{"compound": "the reaction RuCp2* → Ru(cyclo[CCHCHCHCH])(Cp)* + H* on Ru(0001) precovered with 1.3 (Cp) per nm²", "system": "1.59 nm² cell", "method": "harmonic transition-state theory on r²SCAN+rVV10//rev-vdW-DF2", "remark": "the same calculation in rev-vdW-DF2 missed its lab check on clean surfaces' barriers; may be too fast, as any rise to the separated fragments isn't counted", "decadic logarithm of the forward rate coefficient in s⁻¹ at 200 °C": 13.0, "decadic logarithm of the forward rate coefficient in s⁻¹ at 300 °C": 13.1, "decadic logarithm of the forward rate coefficient in s⁻¹ at 400 °C": 13.1}
{"compound": "interstitial C near the interface of SiO2 on the polar faces of 4H-SiC", "system": "2.4 Å into the 4H-SiC from interface 2, the C face, (000-1), of 4H-SiC against SiO2, bonded to 2 C at charge +2, bonded to 2 C + 2 Si at charge -2", "method": "HSE06", "remark": "one site in one model; this method missed its lab check", "+1/0 CTL referenced to the VBM of amorphous SiO2 [eV]": 3.73, "(+1/0) charge transition level below the CBM of amorphous SiO2 [eV]": 3.74, "trap energy E_T − E_V for the 0/-1 transition, with E_V of 4H-SiC [eV]": 2.83, "0/-1 transition level below the CBM of 4H-SiC [eV]": 0.31, "0/-1 CTL referenced to the VBM of amorphous SiO2 [eV]": 5.21, "(0/-1) charge transition level below the CBM of amorphous SiO2 [eV]": 2.26}
{"compound": "YSi", "space_group": "Cmcm", "system": "stoichiometric composition", "method": "r²SCAN + transition-state theory with r²SCAN vibrations", "remark": "this method missed its lab check on diffusion in compounds; a lower path may exist", "activation energy for net-transport (non-tracer) diffusion of whole formula units along the c axis at 300 °C [eV]": 4.24, "log10[D_f.u. (cm² s⁻¹)] for net mass transport, not tracer diffusion, at 100 °C, ∥ c": -57.5, "log10[D_f.u. (cm² s⁻¹)] for net mass transport, not tracer diffusion, at 300 °C, ∥ c": -37.5, "log10[D_f.u. (cm² s⁻¹)] for net mass transport, not tracer diffusion, at 400 °C, ∥ c": -32.0, "D_0 for net transport of whole formula units (not tracer), ∥ c [cm²/s]": 0.6, "pressure-derived activation volume V_a of the formula-unit mass-transport diffusivity (non-tracer), along [001] [atomic volumes]": 1.18}
{"compound": "monoclinic HfO2(-111) hydroxylated to 2.3 bridged and 2.3 terminal OH groups/nm²", "system": "Hf atom (in C6H15HfN2; bonded to 2 N and C, and to 2 O of the surface) of the adsorbed product of the step O-Hf(NEtMe)3* → O-Hf(NEtMe)(NMeCHMe)* + HNEtMe (earlier: Hf(NEtMe)4 binds at O-H and loses NEtMe as HNEtMe), surface concentration Γ = 0.76 nm⁻²", "method": "HSE06 ΔSCF on r²SCAN+rVV10 geometries", "remark": "not checked against measurements; the product may have lower forms; less sure for a transition metal in a compound", "Hf 4f7/2 XPS chemical shift vs. Hf bonded to 4 N in TEMAHf vapor [eV]": 0.26}
{"compound": "gas-phase dissociative ionization e⁻ + n-C4F9 → C2F5⁺ + C2F4 + 2 e⁻", "system": "parent molecule: nonafluorobutyl radical", "method": "r²SCAN-D4//ωB97X-D3(BJ)", "remark": "not checked against measurements", "reaction threshold energy from thermochemistry at 0 K [eV]": 10.89}
{"compound": "amorphous In-Ga-Zn oxide (In:Ga:Zn = 2:1:1)", "system": "Zn atom (bonded to 4 O at 1.88 to 2.02 Å), defect-free, quenched sample 5", "method": "LAK on r²SCAN geometries", "remark": "such values missed their lab check; a learned potential made the glass", "⁶⁷Zn NQCC (C_Q) [MHz]": 16.0}
{"compound": "gaseous SiF2Cl2", "system": "name: dichlorodifluorosilane", "method": "PBE0-D3(BJ)//ωB97X-D3(BJ)", "remark": "this method's mean absolute error is over its lab check's limit", "EA_ad [eV]": 0.59}
{"compound": "the gas-phase reaction Ti(OEt)4 + H2S → Ti(OEt)3(SH) + EtOH", "method": "PBE0-D3(BJ)", "remark": "not checked against measurements; the saddle lies below the separated products; the barrier from the reactants' complex may be much higher", "single-step enthalpy of the transition state relative to separated reactants at 298 K [kJ mol⁻¹]": 14.8, "entropic term ΔS‡ of the one-step barrier at 298 K and 1 bar, measured from separated reactants [J/(mol K)]": -174}